Computed values

With harmonic transition-state theory on rev-vdW-DF2, we obtain for CHCCHCHCO* → CHCHCCH* + CO* on Pt(111) (remark: this method missed its lab check on barriers) a 200 °C forward rate constant, log10(k/s⁻¹) of 6.6, a 300 °C forward rate constant, log10(k/s⁻¹) of 7.9, a 400 °C forward rate constant, log10(k/s⁻¹) of 8.7 and a log10 of the reverse rate coefficient in s⁻¹ per surface site at 300 °C, for unit coverages of the reacting species of 3.0.